* S substituting for Al at the Σ11 (113)[1-10] symmetric tilt grain boundary in L12 Al3Sc, substituting for Al 2.6 Å from the boundary plane, one solute atom per 1.11 nm²: DFT-r2SCAN (remark: not checked against measurements) E_seg relative to a substitutional site in bulk Al3Sc (negative if bound) -0.61 eV